Calculated properties

We ran HSE06 ΔSCF on r2SCAN geometries on a hydroxyl's O at interstitial H (charge -1; with two electrons trapped on metals) in non-crystalline In–Ga–Zn oxide with [In]:[Ga]:[Zn] = 1:3:2 (remark: a learned potential made the glass; some sites may ionize in a larger cell; some sites include a lasting rearrangement of the glass; most sites are probably less stable than at charge +1) and found that its scatter (1σ) of the core-level O 1s binding-energy shift (over 33 sites) is 0.50 eV.
We ran r2SCAN ΔSCF on the O atom (of those within 4 Å) whose 1s level changes most at an O vacancy holding one H (charge +1) in amorphous Ga-Zn-O with Ga:Zn = 5:1 (remark: not checked against measurements; a learned potential made the glass; some sites include a lasting rearrangement of the glass) and found that its scatter (1σ) of the core-level O 1s binding-energy shift (over 24 sites) is 0.56 eV.